Within DFT-r2SCAN, orthorhombic Sr2AgGeSi2 in Fmmm is found to have an absorption of a small sphere in water (400 to 700 nm) of 11 μm²/μm³ and an absorption of a small sphere in water (700 to 1350 nm) of 5.3 μm²/μm³.
TaNi4Al3 in R-3m was studied in DFT-r2SCAN, where its absorption of a small sphere in water (400 to 700 nm) equals 15 μm²/μm³ and its absorption of a small sphere in water (700 to 1350 nm) equals 5.8 μm²/μm³.